r2SCAN with independent particles and HSE06's gap, at 589 nm gives Sr2Bi3RuO12 in C2, monoclinic (gap: HSE06, wavelength: 589, thickness: 500) a refractive index at 589 nm (for photon energies below the direct gap) of 2.41 and a birefringence Δn at 589 nm for a photon energy below the direct gap of 0.547.